Relaxed structures from a DFT study of WF6 adsorbed on GaN(0001), with three Cl for every four top Ga atoms

They can include metastable forms and reference structures, such as a clean host or a free molecule. Learned potentials proposed many of the starting structures, and made any amorphous part.

A slab (Cl9F6Ga48H9N48W), relaxed in r2SCAN+rVV10 with the first 57 atoms held:
121
Lattice="11.0056 0 0 -5.5028 9.5311 0 0 0 33" pbc="T T F"
H 1.829 0.009 5
H -0.906 1.589 5
H 1.829 3.167 5
H 7.332 3.187 5
H 4.597 4.766 5
H 7.332 6.345 5
H 1.829 6.364 5
H -0.906 7.943 5
H 1.829 9.522 5
N 7.339 0.003 6.02
N 4.586 1.589 5.954
N 10.085 1.589 6.02
N 1.836 3.18 6.02
N 7.339 3.174 6.02
N -0.917 4.766 5.954
N 4.582 4.766 6.02
N -3.667 6.357 6.02
N 1.836 6.351 6.02
N -0.921 7.943 6.02
N 4.586 7.943 5.954
N -3.667 9.528 6.02
Ga 3.708 0.068 6.603
Ga 0.917 1.589 6.639
Ga 6.341 1.589 6.603
Ga 3.708 3.109 6.603
Ga -1.795 3.245 6.603
Ga 0.838 4.766 6.603
Ga 6.42 4.766 6.639
Ga -1.795 6.286 6.603
Ga 3.708 6.422 6.603
Ga 0.917 7.943 6.639
Ga 6.341 7.943 6.603
Ga 3.708 9.463 6.603
N 3.668 0 8.56
N 9.171 0 8.56
N 0.917 1.589 8.56
N 6.42 1.589 8.56
N -1.834 3.177 8.56
N 3.668 3.177 8.56
N 0.917 4.766 8.56
N 6.42 4.766 8.56
N -1.834 6.354 8.56
N 3.668 6.354 8.56
N -4.586 7.943 8.56
N 0.917 7.943 8.56
Ga 1.834 0 9.198
Ga 7.337 0 9.198
Ga -0.917 1.589 9.198
Ga 4.586 1.589 9.198
Ga 1.834 3.177 9.198
Ga 7.337 3.177 9.198
Ga -0.917 4.766 9.198
Ga 4.586 4.766 9.198
Ga -3.668 6.354 9.198
Ga 1.834 6.354 9.198
Ga -0.917 7.943 9.198
Ga 4.586 7.943 9.198
N 1.843 0.001 11.145
N 7.31 0.018 11.129
N 4.575 1.579 11.144
N 10.084 1.581 11.145
N 1.828 3.185 11.144
N 7.363 3.198 11.148
N 4.591 4.733 11.147
N -0.904 4.762 11.144
N 1.862 6.368 11.129
N 7.305 6.366 11.147
N -0.919 7.912 11.129
N 4.581 7.957 11.144
Ga 9.136 0.001 11.781
Ga 0.916 1.589 11.777
Ga 6.41 1.626 11.776
Ga -1.804 3.179 11.819
Ga 3.654 3.152 11.817
Ga 0.935 4.795 11.781
Ga 6.42 4.765 11.817
Ga -1.862 6.328 11.772
Ga 3.706 6.344 11.774
Ga 0.917 7.943 11.754
Ga 6.403 7.968 11.817
Ga -1.818 9.501 11.78
N 9.062 0.015 13.727
N 0.916 1.589 13.703
N 6.391 1.675 13.707
N 0.983 4.851 13.726
N -1.897 6.29 13.7
N 3.757 6.335 13.704
N 0.918 7.942 13.682
N -1.793 9.431 13.727
N 3.629 3.108 13.785
N -1.752 3.181 13.789
N 6.421 4.766 13.768
N 6.377 8.012 13.788
Ga 7.222 0.041 14.339
Ga 1.927 6.431 14.338
Ga -0.895 7.823 14.336
Ga 1.867 0.044 14.387
Ga 4.565 1.503 14.444
Ga 10.108 1.538 14.392
Ga 1.78 3.185 14.391
Ga 7.383 3.205 14.41
Ga 4.587 4.712 14.406
Ga -0.833 4.799 14.444
Ga 7.29 6.381 14.402
Ga 4.517 8.003 14.445
Cl -0.539 6.576 16.247
Cl 5.997 0.328 16.261
Cl 10.475 0.294 16.284
Cl 2.772 0.997 16.278
Cl 0.54 3.485 16.294
Cl 2.809 7.335 16.261
Cl 7.832 3.226 16.535
Cl 4.403 4.305 16.532
Cl 7.052 6.747 16.532
F -1.65 8.512 18.524
F -4.204 9.017 18.85
F -3.144 6.885 19.884
F 3.089 0.954 20.013
W -2.781 8.683 19.966
F -1.371 8.358 21.1
F -3.888 8.859 21.422

A slab (Cl9F6Ga48H9N48W), relaxed in r2SCAN+rVV10 with the first 57 atoms held:
121
Lattice="11.0056 0 0 -5.5028 9.5311 0 0 0 33" pbc="T T F"
H 1.829 0.009 5
H -0.906 1.589 5
H 1.829 3.167 5
H 7.332 3.187 5
H 4.597 4.766 5
H 7.332 6.345 5
H 1.829 6.364 5
H -0.906 7.943 5
H 1.829 9.522 5
N 7.339 0.003 6.02
N 4.586 1.589 5.954
N 10.085 1.589 6.02
N 1.836 3.18 6.02
N 7.339 3.174 6.02
N -0.917 4.766 5.954
N 4.582 4.766 6.02
N -3.667 6.357 6.02
N 1.836 6.351 6.02
N -0.921 7.943 6.02
N 4.586 7.943 5.954
N -3.667 9.528 6.02
Ga 3.708 0.068 6.603
Ga 0.917 1.589 6.639
Ga 6.341 1.589 6.603
Ga 3.708 3.109 6.603
Ga -1.795 3.245 6.603
Ga 0.838 4.766 6.603
Ga 6.42 4.766 6.639
Ga -1.795 6.286 6.603
Ga 3.708 6.422 6.603
Ga 0.917 7.943 6.639
Ga 6.341 7.943 6.603
Ga 3.708 9.463 6.603
N 3.668 0 8.56
N 9.171 0 8.56
N 0.917 1.589 8.56
N 6.42 1.589 8.56
N -1.834 3.177 8.56
N 3.668 3.177 8.56
N 0.917 4.766 8.56
N 6.42 4.766 8.56
N -1.834 6.354 8.56
N 3.668 6.354 8.56
N -4.586 7.943 8.56
N 0.917 7.943 8.56
Ga 1.834 0 9.198
Ga 7.337 0 9.198
Ga -0.917 1.589 9.198
Ga 4.586 1.589 9.198
Ga 1.834 3.177 9.198
Ga 7.337 3.177 9.198
Ga -0.917 4.766 9.198
Ga 4.586 4.766 9.198
Ga -3.668 6.354 9.198
Ga 1.834 6.354 9.198
Ga -0.917 7.943 9.198
Ga 4.586 7.943 9.198
N 1.843 0.001 11.145
N 7.311 0.018 11.129
N 4.575 1.578 11.144
N 10.085 1.58 11.143
N 1.829 3.185 11.145
N 7.362 3.2 11.147
N 4.592 4.732 11.147
N -0.904 4.762 11.145
N 1.861 6.369 11.128
N 7.306 6.366 11.149
N -0.92 7.911 11.13
N 4.582 7.956 11.144
Ga 9.137 0.001 11.78
Ga 0.917 1.588 11.777
Ga 6.411 1.626 11.774
Ga -1.806 3.177 11.817
Ga 3.655 3.15 11.818
Ga 0.935 4.796 11.779
Ga 6.419 4.767 11.819
Ga -1.862 6.327 11.778
Ga 3.705 6.343 11.771
Ga 0.917 7.944 11.754
Ga 6.403 7.968 11.82
Ga -1.818 9.501 11.782
N 9.065 0.014 13.726
N 0.916 1.589 13.703
N 6.393 1.676 13.703
N 0.984 4.853 13.725
N -1.895 6.285 13.71
N 3.754 6.331 13.698
N 0.916 7.945 13.682
N -1.794 9.43 13.729
N 3.631 3.104 13.789
N -1.755 3.177 13.784
N 6.418 4.767 13.77
N 6.374 8.013 13.792
Ga 7.224 0.042 14.338
Ga 1.926 6.435 14.333
Ga -0.895 7.824 14.341
Ga 1.867 0.044 14.394
Ga 4.57 1.499 14.444
Ga 10.107 1.538 14.392
Ga 1.78 3.184 14.387
Ga 7.383 3.206 14.406
Ga 4.584 4.712 14.406
Ga -0.832 4.789 14.442
Ga 7.288 6.381 14.413
Ga 4.512 7.998 14.442
Cl 2.832 7.377 16.241
Cl 10.458 0.334 16.301
Cl 5.994 0.363 16.259
Cl 2.752 0.984 16.289
Cl 0.499 3.503 16.273
Cl -0.529 6.632 16.266
Cl 7.823 3.256 16.533
Cl 4.366 4.328 16.536
Cl 7.044 6.761 16.537
F 1.736 5.503 18.565
F 2.344 2.993 18.947
F -0.056 3.856 19.46
W 1.64 4.337 19.985
F 3.337 4.822 20.496
F 0.939 5.679 21.027
F 1.529 3.181 21.409

A slab (Cl9F6Ga48H9N48W), relaxed in r2SCAN+rVV10 with the first 57 atoms held:
121
Lattice="11.0056 0 0 -5.5028 9.5311 0 0 0 33" pbc="T T F"
H 1.829 0.009 5
H -0.906 1.589 5
H 1.829 3.167 5
H 7.332 3.187 5
H 4.597 4.766 5
H 7.332 6.345 5
H 1.829 6.364 5
H -0.906 7.943 5
H 1.829 9.522 5
N 7.339 0.003 6.02
N 4.586 1.589 5.954
N 10.085 1.589 6.02
N 1.836 3.18 6.02
N 7.339 3.174 6.02
N -0.917 4.766 5.954
N 4.582 4.766 6.02
N -3.667 6.357 6.02
N 1.836 6.351 6.02
N -0.921 7.943 6.02
N 4.586 7.943 5.954
N -3.667 9.528 6.02
Ga 3.708 0.068 6.603
Ga 0.917 1.589 6.639
Ga 6.341 1.589 6.603
Ga 3.708 3.109 6.603
Ga -1.795 3.245 6.603
Ga 0.838 4.766 6.603
Ga 6.42 4.766 6.639
Ga -1.795 6.286 6.603
Ga 3.708 6.422 6.603
Ga 0.917 7.943 6.639
Ga 6.341 7.943 6.603
Ga 3.708 9.463 6.603
N 3.668 0 8.56
N 9.171 0 8.56
N 0.917 1.589 8.56
N 6.42 1.589 8.56
N -1.834 3.177 8.56
N 3.668 3.177 8.56
N 0.917 4.766 8.56
N 6.42 4.766 8.56
N -1.834 6.354 8.56
N 3.668 6.354 8.56
N -4.586 7.943 8.56
N 0.917 7.943 8.56
Ga 1.834 0 9.198
Ga 7.337 0 9.198
Ga -0.917 1.589 9.198
Ga 4.586 1.589 9.198
Ga 1.834 3.177 9.198
Ga 7.337 3.177 9.198
Ga -0.917 4.766 9.198
Ga 4.586 4.766 9.198
Ga -3.668 6.354 9.198
Ga 1.834 6.354 9.198
Ga -0.917 7.943 9.198
Ga 4.586 7.943 9.198
N 1.844 0.002 11.144
N 7.311 0.017 11.129
N 4.576 1.579 11.144
N 10.085 1.58 11.145
N 1.829 3.184 11.145
N 7.364 3.199 11.148
N 4.591 4.732 11.148
N -0.903 4.762 11.143
N 1.862 6.368 11.129
N 7.305 6.366 11.148
N -0.919 7.912 11.129
N 4.582 7.956 11.144
Ga 9.137 0 11.781
Ga 0.917 1.589 11.78
Ga 6.411 1.626 11.773
Ga -1.803 3.178 11.818
Ga 3.654 3.15 11.819
Ga 0.935 4.795 11.78
Ga 6.42 4.765 11.816
Ga -1.862 6.327 11.774
Ga 3.706 6.343 11.774
Ga 0.918 7.943 11.754
Ga 6.404 7.969 11.817
Ga -1.817 9.502 11.78
N 9.064 0.013 13.726
N 0.917 1.589 13.707
N 6.394 1.675 13.702
N 0.982 4.853 13.725
N -1.896 6.288 13.703
N 3.758 6.332 13.704
N 0.918 7.943 13.682
N -1.792 9.432 13.726
N 3.629 3.104 13.79
N -1.751 3.18 13.789
N 6.42 4.765 13.767
N 6.377 8.013 13.788
Ga 7.223 0.041 14.336
Ga 1.927 6.432 14.336
Ga -0.895 7.825 14.336
Ga 1.869 0.043 14.393
Ga 4.57 1.5 14.443
Ga 10.108 1.537 14.393
Ga 1.779 3.186 14.394
Ga 7.384 3.205 14.404
Ga 4.588 4.71 14.411
Ga -0.832 4.796 14.444
Ga 7.289 6.38 14.402
Ga 4.517 8 14.442
Cl 5.99 0.348 16.256
Cl 10.453 0.313 16.296
Cl 2.754 0.949 16.297
Cl 0.553 3.503 16.295
Cl -0.551 6.613 16.257
Cl 2.807 7.34 16.258
Cl 7.83 3.227 16.529
Cl 4.402 4.304 16.536
Cl 7.03 6.747 16.528
F -1.279 4.681 18.689
F -2.166 7.062 19.235
F 7.211 5.025 19.311
W -2.19 5.439 20.099
F -0.585 5.848 20.901
F -2.196 3.813 20.958
F -3.079 6.2 21.515

A slab (Cl9F6Ga48H9N48W), relaxed in r2SCAN+rVV10 with the first 57 atoms held:
121
Lattice="11.0056 0 0 -5.5028 9.5311 0 0 0 33" pbc="T T F"
H 1.829 0.009 5
H -0.906 1.589 5
H 1.829 3.167 5
H 7.332 3.187 5
H 4.597 4.766 5
H 7.332 6.345 5
H 1.829 6.364 5
H -0.906 7.943 5
H 1.829 9.522 5
N 7.339 0.003 6.02
N 4.586 1.589 5.954
N 10.085 1.589 6.02
N 1.836 3.18 6.02
N 7.339 3.174 6.02
N -0.917 4.766 5.954
N 4.582 4.766 6.02
N -3.667 6.357 6.02
N 1.836 6.351 6.02
N -0.921 7.943 6.02
N 4.586 7.943 5.954
N -3.667 9.528 6.02
Ga 3.708 0.068 6.603
Ga 0.917 1.589 6.639
Ga 6.341 1.589 6.603
Ga 3.708 3.109 6.603
Ga -1.795 3.245 6.603
Ga 0.838 4.766 6.603
Ga 6.42 4.766 6.639
Ga -1.795 6.286 6.603
Ga 3.708 6.422 6.603
Ga 0.917 7.943 6.639
Ga 6.341 7.943 6.603
Ga 3.708 9.463 6.603
N 3.668 0 8.56
N 9.171 0 8.56
N 0.917 1.589 8.56
N 6.42 1.589 8.56
N -1.834 3.177 8.56
N 3.668 3.177 8.56
N 0.917 4.766 8.56
N 6.42 4.766 8.56
N -1.834 6.354 8.56
N 3.668 6.354 8.56
N -4.586 7.943 8.56
N 0.917 7.943 8.56
Ga 1.834 0 9.198
Ga 7.337 0 9.198
Ga -0.917 1.589 9.198
Ga 4.586 1.589 9.198
Ga 1.834 3.177 9.198
Ga 7.337 3.177 9.198
Ga -0.917 4.766 9.198
Ga 4.586 4.766 9.198
Ga -3.668 6.354 9.198
Ga 1.834 6.354 9.198
Ga -0.917 7.943 9.198
Ga 4.586 7.943 9.198
N 1.843 0.002 11.144
N 7.311 0.016 11.129
N 4.576 1.579 11.144
N 10.085 1.58 11.144
N 1.829 3.185 11.145
N 7.364 3.199 11.147
N 4.591 4.733 11.149
N -0.903 4.762 11.144
N 1.863 6.368 11.13
N 7.305 6.366 11.147
N -0.92 7.912 11.129
N 4.582 7.956 11.144
Ga 9.137 0 11.779
Ga 0.917 1.589 11.779
Ga 6.412 1.626 11.771
Ga -1.804 3.179 11.817
Ga 3.654 3.151 11.819
Ga 0.935 4.795 11.782
Ga 6.419 4.766 11.817
Ga -1.863 6.328 11.774
Ga 3.706 6.344 11.777
Ga 0.917 7.942 11.754
Ga -4.601 7.968 11.818
Ga -1.818 9.502 11.78
N 9.063 0.013 13.725
N 0.917 1.589 13.706
N 6.396 1.675 13.699
N 0.983 4.852 13.729
N -1.897 6.288 13.703
N 3.758 6.335 13.709
N 0.916 7.941 13.681
N -1.793 9.432 13.726
N 3.629 3.104 13.79
N -1.751 3.18 13.787
N 6.419 4.765 13.768
N -4.627 8.013 13.787
Ga 7.223 0.039 14.331
Ga 1.926 6.433 14.341
Ga -0.897 7.824 14.338
Ga 1.869 0.043 14.394
Ga 4.572 1.5 14.441
Ga 10.108 1.537 14.391
Ga 1.779 3.185 14.394
Ga 7.384 3.205 14.402
Ga 4.587 4.71 14.412
Ga -0.833 4.796 14.443
Ga 7.288 6.38 14.407
Ga 4.521 8.003 14.445
Cl 5.967 0.352 16.242
Cl 10.458 0.293 16.286
Cl 2.744 0.949 16.3
Cl 0.533 3.493 16.294
Cl -0.559 6.606 16.26
Cl 2.786 7.343 16.264
Cl 7.836 3.234 16.529
Cl 4.393 4.297 16.536
Cl 7.023 6.742 16.532
F 8.087 0.417 18.58
F 6.022 1.965 19.033
F 8.418 2.733 19.706
W 7.376 1.259 20.055
F 0.836 9.308 20.382
F 8.717 0.549 21.094
F 6.684 2.086 21.542
